DFT results

Compound	Symmetry	System	Method	Remark	Energy relative to the unstrained structure [meV atom⁻¹]	Uniaxial stress (tension positive) [GPa]
CuCo2O2S2	Imma, No. 74	-0.5% uniaxial strain along [001]	SevenNet-0 (machine-learned potential)	doubtful: it relaxed to a cell whose proportions differ from the given one's by over 8%	0.050	-0.409